DFT results

Compound, Space group, Case, Method, Remark, Result
CsBeCl3, C2/m, -, PBEsol, -, hole mass (harmonic mean over directions) 4.253 m_e; shear modulus (Hill average) 5.60 GPa; Young's modulus (Hill average) 14.63 GPa; Poisson's ratio (Hill average) 0.306; longitudinal speed of sound in a polycrystal 2.593 km/s
β-Ti3Au, Pm-3n, "Mo substituting for Au, 25% Mo", r²SCAN, -, density of states within about 0.4 eV of the Fermi level 1.208 states/eV per atom
Ca2NH(11-20), R-3m, 3.5 Å film, r²SCAN, -, theoretical band gap 1.63 eV
InAuAs2, C2/m, "(010) surface, 5.5 Å film", r²SCAN, -, work function 3.90 eV
Sr2CuO3, Immm, "Gd_Sr center, 1 in 10", PBEsol, -, substitution energy -1.61 eV
Zr3Pt4, R-3, "Al substituting for Pt (site 1 of 3), 1 in 16", AM05, doubtful: it includes the strain energy of another functional's geometry, substitution energy 1.26 eV
Ta3InB2, P6_3/mmc, "V_Ta^× center (6-fold site), 36-atom cell", r²SCAN, -, density of states within about 0.4 eV of the Fermi level 0.352 states/eV per atom
Ti3IrRh2, P4/mmm, "titanium-site vanadium (next to 8 Rh and 4 Ti), 1 in 12", r²SCAN, -, substitution energy 0.80 eV
Zr4O4TeS3, Cm, -, r2SCAN+D3(BJ), -, mean distance from Te to its 16 nearest neighbours 3.257 Å; mean distance from S to its 16 nearest neighbours 3.164 Å
MgB7, Imma, "Ba_Mg center (12-fold site), 1 in 4", HSE06, doubtful: it includes the strain energy of another functional's geometry, substitution energy 7.83 eV
Co2NiAl5, R-3m, "Cu_Co center, 25% Cu", PBEsol+DMFT, -, largest lasting moment of a d shell in the paramagnet 0.804 μB; largest instantaneous moment of a d shell 1.582 μB
ScNiNO, Pmmm, "neutral O vacancy, 32-atom cell", HSE06, -, theoretical widest gap near the Fermi level 2.062 eV; theoretical gap between filled and empty levels 2.062 eV; net spin moment of the cell 0.000 μB; largest spin moment on one atom 1.660 μB
Fe2CoNi3(10-10), P-3m1, 6.4 Å film, HSE06, "doubtful: the cells may be in different spin or electronic states, so their differences needn't come from the stated change", magnetic moment 1.79 μB/atom
CdInPS, R3m, "(11-20) surface, 6.2 Å film", TASK, -, theoretical band gap 2.38 eV
Pb5Sn2Se7, C2/m, "(001) surface, 9.5 Å film", LDA, -, electron affinity 4.35 eV
Hf5NbRu4, P4/mmm, -, HSE06, -, theoretical band gap 0.00 eV
Ni2Sn3(0001), P6_3/mmc, 12.4 Å film, r²SCAN, -, surface energy 0.90 J/m2
Zr3Ru2NiGa3(10-10), P-62m, 18.4 Å film, optPBE-vdW, -, density of states within about 0.2 eV of the Fermi level 0.676 states/eV per atom
La2PtPd5, Pbam, "neutral La-on-Pd antisite (site 1 of 3), 32-atom cell", HSE06, -, density of states within about 0.4 eV of the Fermi level 0.214 states/eV per atom
Sr2CdSb2(100), Cmc2_1, 9.5 Å film, r2SCAN+SOC, doubtful: it includes the strain energy of another functional's geometry, surface energy 0.76 J/m2
ordered Cd0.6Hg0.4S0.4Te0.6(11-20), R3m, 6.6 Å film, HSE06, -, theoretical smallest direct gap 1.867 eV
Nb2WMo, P4/mmm, -, PBEsol, -, bulk modulus 241 GPa
SrCuP(11-20), P-6m2, 14.1 Å film, PET-OMat-S (machine-learned potential), -, surface energy 0.87 J/m2
NbV6Mo2(001), C2/m, 8.7 Å film, HISS, -, work function 3.60 eV